Simulation summary

CoPd5In9 in P31m
functional: r²SCAN
formation energy from the elements: -0.44 eV atom⁻¹

NaAg3RuO5 in C2/m
functional: r²SCAN
formation energy from the elements: -0.77 eV atom⁻¹

monoclinic TiV2O6 in C2/m, no. 12
functional: r2SCAN+U
formation energy from the elements: -2.72 eV atom⁻¹

tetragonal BaAgCuTiSe4 in I-4, no. 82
functional: r²SCAN
formation energy from the elements: -1.10 eV atom⁻¹

monoclinic PdGeSb2S6 in C2/m, no. 12
functional: r2SCAN+rVV10
formation energy from the elements: -0.35 eV atom⁻¹

trigonal Ca2TiF6 in P-3m1, no. 164
functional: r2SCAN+U
formation energy from the elements: -3.96 eV atom⁻¹

orthorhombic HgNiSe2 in I212121, no. 24
functional: r2SCAN+rVV10
formation energy from the elements: -0.20 eV atom⁻¹

monoclinic La3Au5Si2 in Pm, no. 6
functional: r²SCAN
formation energy from the elements: -0.85 eV atom⁻¹

Sr3Sn in P63/m
functional: r²SCAN
formation energy from the elements: -0.49 eV atom⁻¹

VO2F in P1
functional: r2SCANh
formation energy from the elements: -2.63 eV atom⁻¹

NbAsO3 in P-1
functional: r2SCAN+rVV10
formation energy from the elements: -2.22 eV atom⁻¹

ScRu3Au in Pbcm
functional: r²SCAN
formation energy from the elements: -0.23 eV atom⁻¹

tetragonal Sm2MoMn2FeGe4 in P-4m2, no. 115
functional: r²SCAN
formation energy from the elements: -0.54 eV atom⁻¹

tetragonal Sc3Zr2Co4Pd6Al5 in I-4m2, no. 119
functional: r²SCAN
formation energy from the elements: -0.73 eV atom⁻¹

tetragonal BaWF8 in P4/nmm, no. 129
functional: r²SCAN
formation energy from the elements: -3.32 eV atom⁻¹

hexagonal InMo2N3 in P-6m2, no. 187
functional: r2SCAN+rVV10
formation energy from the elements: -0.52 eV atom⁻¹